According to PET-OMat-S (machine-learned potential), AlB2-type Zn2Sc (remark: without LO-TO splitting) has a highest phonon wavenumber at q = 0 (without LO–TO splitting) of 212 cm-1.

At the rVV10 level, WVSe3Te (space group #156) (remark: without LO-TO splitting) shows a highest phonon wavenumber at q = 0 (without LO–TO splitting) of 319 cm-1.